DFT results

r2SCAN with semicore states gives an O atom (bonded to 1 In, 1 Ga and 2 Zn at 1.88 to 2.15 Å) in amorphous oxide with a metal composition of In:Ga:Zn = 2:1:1 (defect-free, quenched sample 7) (remark: such values missed their lab check; a learned potential made the glass) a ¹⁷O quadrupolar coupling constant C_Q of -2.64 MHz.